compound & space group & system & measured & method & remark & result \\
\hline
H-terminated Si(001)-(2×1) except at the reaction site & - & reaction SiH2Cl2(g) → SiH2Cl* + Cl* (dissociative adsorption; SiH2Cl goes to the Ge atom and Cl to the Si atom) at the two atoms of one dimer (bare Si and bare Ge), 2.36 nm² supercell & - & transition-state theory on ωB97M-V//r2SCAN+rVV10 & r2SCAN+rVV10 missed its lab check on barriers & log10(rate/s⁻¹) per free site from the gas at 1 Torr, 400 °C 3.2; log10(rate/s⁻¹) per free site from the gas at 1 Torr, 600 °C 2.7; log10(rate/s⁻¹) per free site from the gas at 1 Torr, 800 °C 2.5; log10(rate/s⁻¹) per free site from the gas at 1 Torr, 1000 °C 2.4; base-10 logarithm of the rate constant (s⁻¹) at 400 °C, with the adsorbed state as the initial state 10.2; base-10 logarithm of the rate constant (s⁻¹) at 600 °C, with the adsorbed state as the initial state 10.6 \\
a-In-Ga-O (cation ratio In:Ga = 1:5) & - & Ga atom (neighbours O at 1.88, 1.89, 1.90, 1.95 and 2.01 Å; nearest metal Ga at 2.83 Å; 4.64 Å from the defect) at interstitial H (charge 0; as a hydroxyl; nearest metals Ga at 2.1 Å, Ga at 2.4 Å, In at 2.7 Å, Ga at 2.7 Å and Ga at 3.3 Å) & - & LAK on r2SCAN geometries & not checked against measurements; a learned potential made the glass; the isotropic part lacks core polarization; this form is never the stable one in HSE06 & ⁶⁹Ga isotropic hyperfine coupling constant 97.0 MHz; principal value of A(⁶⁹Ga) with the smallest magnitude 93.0 MHz; ⁶⁹Ga hyperfine coupling A$_{yy}$ (intermediate-magnitude principal value) 94.0 MHz; ⁶⁹Ga hyperfine principal value (largest in magnitude) 104 MHz \\
Pd5B2 & C2/c & - & formation enthalpy -179.3 kJ/mol (Mn5C2 type) & optB88-vdW//rev-vdW-DF2 & not checked against measurements; counts from a falsely ferromagnetic state of an element & formation enthalpy -0.2 eV per atom \\
4-atom Au cluster on bare β-Si$_3$N$_4$(0001) & - & not reacted with the substrate & - & r2SCAN+rVV10 & this method missed its lab check; the surface is metastable, as it has a lower form; the flat form isn't level & energy of the heaped or upright form less the flat-lying form -0.18 eV \\
thermal atomic layer deposition of Mo on Mo(321) from Mo(C$_6$H$_6$)$_2$ and O$_2$, with Mo(C$_6$H$_6$)$_2$ dosed first & - & doses: 10 Pa for 2 s then 100 Pa for 10 s, with 5 s purges & - & a mean-field microkinetic model on r2SCAN+rVV10//rev-vdW-DF2 (worse than guessing on published processes) & this model missed its lab check; every site acts as a step edge in the model; the precursor already loosens a ligand as it lands; the model has no sink for the precursor's carbon, so any that stays limits growth; saturation is unsure, as dense layers rebuild the surface; no growth of Mo, with solid MoO2 favoured; that may be false, as this functional puts deposition too far uphill; the lack of growth may be false, as a ligand can't leave in the model & net Mo deposition per ALD cycle at 100 °C 0.00 atoms/nm²; net Mo deposition per ALD cycle at 200 °C 0.00 atoms/nm²; net Mo deposition per ALD cycle at 300 °C 0.00 atoms/nm²; net Mo deposition per ALD cycle at 400 °C 0.00 atoms/nm² \\
gaseous Si(OMe)3(OCH2CF3) & - & name: trimethoxy(2,2,2-trifluoroethoxy)silane & - & ωB97M-V without VV10//ωB97X-D3(BJ) & - & dipole moment 2.45 D \\
lutetium–osmium neutral-atom pair in isolation & - & lowest-energy electronic solution found, vs. two non-interacting atoms & - & scalar-relativistic PBE0 & not checked against measurements; lacks spin-orbit coupling, which matters here & interatomic potential energy U(r) at r = 1.1 Å 154.2 eV; interatomic potential energy U(r) at r = 1.2 Å 91.93 eV; interatomic potential energy U(r) at r = 1.3 Å 54.15 eV; interatomic potential energy U(r) at r = 1.4 Å 30.97 eV; interatomic potential energy U(r) at r = 1.5 Å 16.80 eV; interatomic potential energy U(r) at r = 1.6 Å 8.287 eV \\
ML CuInP$_2$S$_6$ (CuInP$_2$S$_6$ prototype) & - & -1% equibiaxial strain, geometry optimization from a polar initial guess, dipole moment upward & - & PBEsol & the same calculation in r2SCAN+rVV10 missed its lab check & height of the mobile cation above the layer's middle 1.375 Å \\
dissociation of adsorbed SiBr$_2$CH$_3$ into SiBrCH$_3$* and Br* on Si-terminated t-MoSi$_2$(112) (tetragonal) & - & - & - & RPBE//rev-vdW-DF2 & - & forward barrier E$_a$,fwd, referenced to the adsorbed reactant 0.54 eV \\
Al$_5$Ni$_2$Zr & I4/mmm & - & - & r2SCAN + SOC & not checked against measurements & ρλ along the a axis at constant λ 13.4 ×10⁻¹⁶ Ω m²; c-axis ρ₀λ figure of merit in the constant-mean-free-path approximation 34.2 ×10⁻¹⁶ Ω m²; (ρ₀λ)_avg, average over transport directions, constant mean free path 16.8 ×10⁻¹⁶ Ω m² \\
low-density amorphous InGaZnO$_4$ (5.24 g/cm³) & - & O atom (bonded to 1 In and 2 Zn; 3.56 Å from the defect) at an O vacancy (charge 0; the missing O was bonded to 1 Ga and 3 Zn; nearest metals Ga at 1.6 Å, Zn at 1.7 Å, Zn at 2.5 Å, Zn at 2.6 Å and Zn at 3.7 Å) & - & r²SCAN & such values missed their lab check; a learned potential made the glass & ¹⁷O C_Q 4.92 MHz; EFG asymmetry parameter η 0.45 \\
amorphous Hf2Si2O5N2 & - & reaction Hf-O + HF → Hf-F + H-O of one molecule with one Hf-O bond, at one 2.23 Å bond picked as typical, with the attacked Hf bonded to 3 O and 2 N, and the leaving O to 1 Si and 2 Hf at angles of 117° and 129° to the bond & - & PBE0-D3(BJ) on r2SCAN+rVV10 geometries & a learned potential made the glass; the molecule falls apart with no barrier & computed zone-centre energy gap of the cell at the product geometry 4.85 eV \\
tetragonal germanium dioxide & - & Si substituting for Ge adjacent to the O vacancy ($\mathrm{Si_{Ge}}$–$\mathrm{V_{O}}$), defect charge of 0 & - & r²SCAN & the vacancy's electrons may be shared out unevenly & average partial charge from Bader analysis of 4 oxygen atoms 1.9 Å away from the defect center -1.42 e; average partial charge from Bader analysis of 2 germanium atoms 2.6 Å away from the defect center 1.98 e; Bader charge of one O atom 2.8 Å from the defect center -1.45 e; Bader charge of one Ge atom 2.9 Å from the defect center 2.56 e; average partial charge from Bader analysis of 2 oxygen atoms 3.0 Å away from the defect center -1.28 e; average partial charge from Bader analysis of 4 oxygen atoms 3.3 Å away from the defect center -1.28 e \\
cubic diamond (carbon) & - & F substitutional ($\mathrm{F_{C}}$), net magnetization 0 μB (q = +1), 1 μB (q = 0) & - & HISS & - & ΔQ (+1/0) 1.33 amu^½ Å; ΔR$_{max}$ between charge states +1 and 0 0.28 Å \\
subsurface H interstitial in Al$_3$Sc(111) (Al/Sc termination) & - & 1.1 hydrogen atoms per nm², in the most stable of the sites lying 2.15 to 4.3 Å under the surface & - & rev-vdW-DF2 & - & maximum atomic displacement d$_{max}$ in the host 0.23 Å; elastic energy of the host crystal 0.20 eV \\
e + HfO(OH) → O + Hf(OH)+ + 2e (dissociative ionization, gas phase) & - & - & - & PBE0-D3(BJ)//ωB97X-D3(BJ) & not checked against measurements & E$_{th}$ (thermochemical, 0 K) 13.82 eV \\